First-principles data

Compound, Case, Theory, Average nearest-neighbor distance [Å], Vertical height h between the lowest and highest atoms [Å], Shortest Sn–neighbor distance in the first coordination shell [Å], Longest Sn–neighbour distance in the first coordination sphere [Å]
PtSn2S2Se4, "sheet, +3.2% biaxial strain in its plane", DFT-PBEsol, 2.552, 3.109, 2.592, 2.743